Simulation summary

At the r2SCAN + a Boltzmann size-effect model level, LiCu2Ge in Fm-3m ((110) top surface, current along [1-10], single crystal with fully diffuse surfaces) (remark: not checked against measurements; its bulk resistivity comes from a calculation that missed its lab check) shows a film resistivity ρ at t = 5 nm, T = 295 K of 13.0 μΩ cm, a film resistivity ρ at t = 10 nm, T = 295 K of 10.2 μΩ cm and a film resistivity ρ at t = 20 nm, T = 295 K of 8.58 μΩ cm.